First-principles data

Q: What does r2SCAN with half a core hole give for an O atom (neighbours Ga at 1.85 Å (which has 4 O), In at 2.11 Å (5 O), In at 2.13 Å (5 O); 2.42 Å from the defect) at an O vacancy (charge +2; the missing O was bonded to 1 In, 1 Ga and 2 Zn; nearest metals Ga at 2.2 Å, In at 2.4 Å, Zn at 2.7 Å, Zn at 2.9 Å and Ga at 3.3 Å) in a-InGaZnO₄ cooled at a rate of 270 × 10¹² K/s (1 eV broadening, energies calibrated against the measured ZnO peak) (remark: such values missed their lab check; a learned potential made the glass)?
A: The O K-edge XANES onset energy at σ = 0.25 Mb is 531.49 eV, the O K-edge absorption centroid position in the 528–548 eV window is 538.40 eV, the energy position of peak 1 of 3 in the O K-edge X-ray absorption near-edge structure is 532.7 eV, the O K-edge photoabsorption peak location (no. 2 of 3) is 538.9 eV and the position of the 3rd of 3 oxygen K-edge X-ray absorption peaks is 545.9 eV.